Simulation summary

| Formula | Symmetry | Method | Result |
|---|---|---|---|
| orthorhombic BaInGa$_2$Ge | Imm2 | r2SCAN | interband ε2 (3 eV) 17; interband ε2 (5 eV) 5.5 |
| orthorhombic LuCo$_3$P$_2$ | Pmmn | r2SCAN | nearest neighbours (Co–P) 2.13 Å; nearest neighbours (Lu–P) 2.75 Å |
| triclinic C$_{14}$H$_{10}$FN$_3$O | P$\bar{1}$ | r2SCAN+rVV10 shifted to the HSE06 gap | refractive index at 589 nm (at 45° from b) 1.53; refractive index at 589 nm (at 29° from a) 2.03; refractive index at 589 nm (at 23° from c) 2.93 |
| CoNi5Pd2 | Immm | r2SCAN | volume 12 Å³/atom |